compound, space group, experimental value, functional, result
trigonal GeRuO3, "P-3m1, No. 164", -, r2SCAN meta-GGA, ρ 6.32 g/cm³; energy above the convex hull of competing phases 218 meV per atom; cohesive energy (E_coh) 4.97 eV atom⁻¹; total density of states (TDOS) at EF 0.16 per eV per atom
monoclinic GdTaO4, "P2_1/c, No. 14", -, r2SCAN meta-GGA, ρ 8.75 g/cm³; energy above the convex hull of competing phases 19 meV per atom; cohesive energy (E_coh) 7.38 eV atom⁻¹
orthorhombic CdBr2, "Pnnm, No. 58", "CdBr2 (R-3m): density 5.19 g/cm³ (298 K), cohesive energy 2.27 eV per atom", r²SCAN+rVV10, ρ 5.27 g/cm³; energy above the convex hull of competing phases 45 meV per atom; cohesive energy (E_coh) 2.43 eV atom⁻¹
orthorhombic CuSi2N3, "Imm2, No. 44", -, r2SCAN meta-GGA, ρ 4.60 g/cm³; energy above the convex hull of competing phases 148 meV per atom; cohesive energy (E_coh) 5.45 eV atom⁻¹
monoclinic Cu5Si2S, "C2/m, No. 12", -, r2SCAN meta-GGA, ρ 6.15 g/cm³; energy above the convex hull of competing phases 68 meV per atom; cohesive energy (E_coh) 4.11 eV atom⁻¹; total density of states (TDOS) at EF 0.23 per eV per atom
cubic BiIrO3, "Pn-3, No. 201", -, r²SCAN+rVV10, ρ 11.46 g/cm³; energy above the convex hull of competing phases 206 meV per atom; cohesive energy (E_coh) 4.66 eV atom⁻¹; total density of states (TDOS) at EF 0.30 per eV per atom
cubic GeSe, -, GeSe (Pnma): density 5.6 g/cm³, DFT (PBEsol), ρ 5.85 g/cm³; energy above the convex hull of competing phases 12 meV per atom; total density of states (TDOS) at EF 0.01 per eV per atom
trigonal LaMn2SnBi5, "P3m1, No. 156", -, r²SCAN+rVV10, ρ 8.81 g/cm³; energy above the convex hull of competing phases 63 meV per atom; cohesive energy (E_coh) 3.30 eV atom⁻¹; total density of states (TDOS) at EF 0.31 per eV per atom